{"compound": "In2Se3", "space_group": "P63mc", "system": "carriers: both", "method": "HSE06 with spin-orbit coupling where it matters, averaged at 300 K, over all directions", "mean hole mass in HSE06 [mₑ]": 0.79}
{"compound": "Si10C9", "space_group": "C222", "system": "carriers: holes", "method": "HSE06 with spin-orbit coupling where it matters, averaged at 300 K, over all directions", "mean hole mass in HSE06 [mₑ]": 0.81}